* alpha-CdUO4, temperature: 600, doping: 20: DFT-r2SCAN p-type power factor along the optimal axis relative to the polycrystalline average 1.07
* NdN in Fm-3m, no. 225, temperature: 600, doping: 20: DFT-r2SCAN (remark: 4f levels left out) p-type power factor along the optimal axis relative to the polycrystalline average 1.00
* ZnUO4 in R-3m, no. 166, temperature: 600, doping: 20: DFT-r2SCAN p-type power factor along the optimal axis relative to the polycrystalline average 1.09
* LiBeP in P4/nmm, temperature: 600, doping: 20: DFT-r2SCAN p-type power factor along the optimal axis relative to the polycrystalline average 1.18
* NdZnPO in R-3m, temperature: 600, doping: 20: DFT-r2SCAN p-type power factor along the optimal axis relative to the polycrystalline average 1.49